First-principles data

We ran r2SCAN ΔSCF on r2SCAN+rVV10 geometries on an O atom (bonded to C, and to 2 Al of the surface) of intact adsorbed acetone on clean NiAl(110) (at a coverage of 1.08/nm²) (remark: not checked against measurements) and found that its core-level O 1s binding-energy shift (relative to O bonded to C in gaseous acetone, after adding the adsorbate-free surface's work function) is -1.78 eV, its initial-state part of the O 1s shift (relative to O bonded to C in gaseous acetone, after adding the adsorbate-free surface's work function) is 1.96 eV and its final-state (screening) part of the O 1s shift (relative to O bonded to C in gaseous acetone, after adding the adsorbate-free surface's work function) is -3.74 eV. We ran hybrid DFT (HSE06) on Ir replacing In (IrIn) in zincblende indium phosphide [#216] (overall spin moment 1 μB when the defect charge is +1, 2 μB when it is 0) (remark: the spin is unsure; such barriers missed their lab check, and real ones can be far lower) and found that its Eb (Marcus), electron capture, q = +1 is 0.31 eV and its hole capture barrier from Marcus theory (initial charge state 0) is 0.37 eV. We ran scalar-relativistic CCSD(T) on a pair of neutral Zr and Ru atoms in vacuum (lowest-energy electronic solution found, head-on encounter, energy as ECM) (remark: not checked against measurements) and found that its minimum approach distance at an energy of 300 eV is 0.902 angstrom and its minimum approach distance at an energy of 1000 eV is 0.671 angstrom. When H2O on Ru(0001) with every fcc hollow filled by H (intact molecule, surface coverage 0.99 nm^-2) is calculated with r2SCAN+rVV10, the net Bader charge of the adsorbate is 0.01 e and the Δφ upon adsorption is -0.09 eV. We ran DFT (r2SCAN) on C on O's site with added F near the interface of amorphous Al2O3 on amorphous InGaZnO4 (6.3 Å into the amorphous InGaZnO4 from interface 2) (remark: one site in one model; shallow levels aren't counted; includes a wider rearrangement of the stack) and found that its stable charge state at the VBM of amorphous InGaZnO4 is 4 e and its q at EF = E_CBM of amorphous InGaZnO4 is 3 e. We ran transition-state theory on RPBE//r2SCAN+rVV10 on the etch step Cl2(g) → Cl (on 1 O) + Cl (on 1 Ti) (Cl2 breaking its Cl-Cl bond) on bare (110) surface of rutile TiO2 (1.15 nm² slab cell) (remark: not checked against measurements; sensitive to the slab's thickness) and found that its log10 of the rate per empty site in s⁻¹ for gas-phase reactant at 1 Torr crossing the barrier at 25 °C is -17.4, its log10 of the rate per empty site in s⁻¹ for gas-phase reactant at 1 Torr crossing the barrier at 250 °C is -9.1 and its log10 of the rate per empty site in s⁻¹ for gas-phase reactant at 1 Torr crossing the barrier at 600 °C is -4.6. When gaseous SnH3Ph (name: trihydrido(phenyl)tin) is calculated with ωB97M-V//ωB97X-D3(BJ) (remark: the ion is at best metastable), the weight of H-centered 1s orbitals in the relaxed anion's excess-electron orbital is 40 %, the weight of Sn-centered 5p orbitals in the relaxed anion's excess-electron orbital is 37 %, the weight of Sn-centered 5s orbitals in the relaxed anion's excess-electron orbital is 14 %, the proportion of the additional electron's orbital in the relaxed negative ion not described by the free atoms' occupied shells is 6 % and the excess-electron orbital RMS radius (optimised anion) is 2.3 angstrom. When hcp calcium ((10-11) single crystal, in-plane transport perpendicular to [-12-10], fully diffuse surface scattering (p = 0)) is calculated with r2SCAN + a Boltzmann size-effect model (remark: not checked against measurements), the ρ(295 K) of a square wire, w = h = 5 nm is 37.0 μΩ-cm, the ρ(295 K) of a square wire, w = h = 10 nm is 22.3 μΩ-cm and the ρ(295 K) of a square wire, w = h = 20 nm is 14.7 μΩ-cm. We ran transition-state theory on r2SCAN+rVV10 on Mo(CO)6 adsorbed on a full inhibitor layer of 1,3-dimethylimidazol-2-ylidene (bound by IMe + H* → C5H9N2*; 0.7 per nm²) on amorphous SiO2 with 4.1 OH/nm² (in-plane cell area 1.45 nm²) (remark: not checked against measurements; one patch of a glass that a learned potential made; the slab has a lower form; with estimated vibrations) and found that its Arrhenius desorption activation energy of the intact molecule at 250 °C is 0.54 eV, its log10 of the prefactor of molecular desorption in s⁻¹ at 250 °C is 16.4, its lg(k_des/s⁻¹), molecular desorption, T = 150 °C is 9.9, its lg(k_des/s⁻¹), molecular desorption, T = 250 °C is 11.2 and its lg(k_des/s⁻¹), molecular desorption, T = 350 °C is 12.0. When Ga at the Σ5 (210)[001] symmetric tilt grain boundary in fcc Al (one solute atom per 0.89 nm²) is calculated with DFT (r2SCAN) (remark: not checked against measurements), the solute energy at the most stable free-surface site on either side of the fracture, relative to substitutional solution in bulk Al (negative = segregates) is -0.56 eV. We ran DFT (r2SCAN) on Bi-substituted 4H-SiC (P63mc, 6.25% of Si atoms replaced, dopant density 3.0×10²¹ cm⁻³) (ordered array of neutral impurities on quasi-cubic (k) sites, 4 nearest-neighbor C, pure host's r2SCAN lattice, local symmetry 3m, spin-orbit coupling neglected) (remark: not checked against measurements) and found that its theoretical host bandgap before doping is 2.605 eV. When the reaction O(g) → O(surface) on initially bare TiN(100), after adsorbing 1.4 O per nm² (0.71 nm² cell) is calculated with r2SCAN+rVV10 (remark: not checked against measurements; a rebuilt layer, which a real surface needn't reach), the avg. reaction energy, zero to current coverage is -6.10 eV. When one Zn atom on free-standing monolayer h-BN with a 21.8° tilt boundary of pentagons and heptagons, with N-N bonds is calculated with HSE06+rVV10 on r2SCAN+rVV10 geometries (remark: not checked against measurements), the energy barrier for penetration through the sheet from above, measured from the landing site is 3.31 eV and the penetration barrier from below, relative to the landing site is 3.27 eV. When Ta-doped SnO2 (P42/mnm, 2.08% of Sn sites substituted, 5.7×10²⁰ cm⁻³) (neutral dopants in a periodic supercell, undoped r2SCAN lattice parameters, without SOC) is calculated with LAK on r2SCAN geometries (remark: not checked against measurements), the mean energy of the lowest Ta d level in the conduction band (above the valence band edge) is 3.50 eV, the bottom of the lowest Ta d level in the conduction band (above the valence band edge) is 3.46 eV, the top of the lowest Ta d level in the conduction band (above the valence band edge) is 3.59 eV, the filling of the lowest Ta d level in the conduction band is 0.0 % and the share on Ta of the lowest Ta d level in the conduction band is 60 %. We ran LAK ΔSCF on r2SCAN geometries on a Zn atom (with a share of the trapped electrons; neighbours O at 1.97, 1.97 and 2.01 Å; nearest metal Zn at 2.51 Å; 5.08 Å from the defect) at an O vacancy holding one H (charge -1; as H on metal; the missing O was bonded to 4 Zn; nearest metals Zn at 1.8 Å, Zn at 1.8 Å, Zn at 2.2 Å, Zn at 2.7 Å and Zn at 3.3 Å) in a-Ga-Zn-O (cation ratio Ga:Zn = 1:5) (remark: not checked against measurements; a learned potential made the glass; metals trap two of the electrons, and in HSE06 such forms are almost never as stable as charge +1; without the cell's charged background, about 0.2 eV higher per unit of positive charge) and found that its Zn 2p XPS binding energy shift vs. the mean over Zn atoms in the defect-free film is -0.53 eV. We ran r2SCAN+rVV10 on a freestanding (-111)-oriented monoclinic HfO2 (P21/c) thin film with a thickness of 6 cation layers (bare, doped with 1 N for O and 1 F for O per 44 Å² cell, dopants in the outermost cation layer) (remark: not checked against measurements; the k-mesh can miss a band edge) and found that its E_vac − E_VBM at the surface closest to the dopants is 6.40 eV, its ionization energy at the surface far from the dopants is 6.85 eV, its electron affinity of the surface near the dopants is 2.23 eV, its χ (surface far from the dopants) is 2.68 eV and its theoretical bandgap energy (counting any surface states) is 4.17 eV. We ran rev-vdW-DF2 on r2SCAN+rVV10 geometries on the reaction Si-O + NH3 → Si-NH2 + H-O of one molecule with one Si-O bond in amorphous SiOCN with 11 at.% H (Si40O40N18C10H14 model) (averaged over 3 representative bonds) (remark: the same calculation in r2SCAN+rVV10 missed its lab check on reaction energies; the glass is a bond-switching model; at some sites the attacked bond doesn't fully break) and found that its ΔE_rxn (vs. free molecule + empty glass, negative = favourable) is 1.56 eV. We ran B2GP-PLYP-D3(BJ)//ωB97X-D3(BJ) on the gas-phase dissociative electron attachment e⁻ + GeMe3(iPr) → GeMe2(iPr)⁻ + CH3 (remark: not checked against measurements) and found that its thermochemical threshold Eth(0 K) is 2.13 eV. When the gas-phase dissociative electron attachment e⁻ + TaCl4(OMe) → TaCl4 + OCH3⁻ is calculated with r2SCAN-D4//ωB97X-D3(BJ) (remark: not checked against measurements), the thermochemical threshold Eth(0 K) is 2.63 eV. We ran HSE06 on r2SCAN geometries on an O atom (bonded to 2 Ga and 1 Zn; 3.00 Å from the defect) at an O vacancy (charge 0; the missing O was bonded to 3 Ga; nearest metals Ga at 1.5 Å, Ga at 1.7 Å, Ga at 2.7 Å, Zn at 3.1 Å and Zn at 3.2 Å) in amorphous Ga-Zn oxide (Ga:Zn = 1:1) (remark: such values missed their lab check; a learned potential made the glass) and found that its nuclear quadrupole coupling constant C_Q of ¹⁷O is 4.84 MHz. When the gas-phase ion-pair formation e⁻ + ZnMe(StBu) → ZnMe⁺ + StBu⁻ + e⁻ is calculated with PBE0-D3(BJ)//ωB97X-D3(BJ) (remark: not checked against measurements), the thermochemical threshold Eth(0 K) is 8.79 eV. We ran DFT (r2SCAN) on Y/Ta co-substituted Pca2₁ ZrO2 (Y on 3.12% of cation sites, Ta on 3.12% of cation sites) (stress-free, Zr30YTaO64 SQS supercell, one configuration) (remark: not checked against measurements) and found that its isotropic aggregate bulk modulus, (KV + KR)/2 is 201 GPa and its shear modulus (Voigt–Reuss–Hill average) is 105 GPa. We ran transition-state theory on HSE06-D3(BJ)//r2SCAN+rVV10 on the reaction Si-H* + HfCpCl3 → Si-HfCl3* + CpH (HfCpCl3 = trichloro(cyclopentadienyl)hafnium) on Si(100)-(2×1) with two H per dimer, one on each dimer atom (A = 1.18 nm², P = 10 Pa) (remark: r2SCAN+rVV10 missed its lab check on sticking probabilities; the saddle may be that of another motion; with estimated vibrations) and found that its log10 of the forward rate constant from the adsorbed state (s⁻¹) at 250 °C is -7.3. When F in an interstitial position (F(i)) in zincblende gallium phosphide (q = -1, defect density 1×10²⁰ cm⁻³, without phonon-carrier scattering) is calculated with HSE06 (partly with r2SCAN force constants) + T-matrix and Boltzmann transport (remark: the same calculation in r2SCAN missed its lab check on dopants that give free carriers; the defect's scattering is probably a little low), the mean defect scattering rate of 0.5 THz phonons is 0.0098 ns⁻¹, the mean defect scattering rate of 1 THz phonons is 0.19 ns⁻¹, the mean defect scattering rate of 1.5 THz phonons is 1.5 ns⁻¹, the mean defect scattering rate of 2 THz phonons is 28 ns⁻¹ and the mean defect scattering rate of 3 THz phonons is 65 ns⁻¹.